First-principles data

## tetragonal Y5InAl4 [P4/mmm]
DFT (r2SCAN) results
lattice constant a: 3.607 Å
lattice constant c: 18.42 Å

## rhombohedral In5N4P(11-20) surface [R3m], 7.2 Å thick layer
HSE12 results
ionization potential: 5.56 eV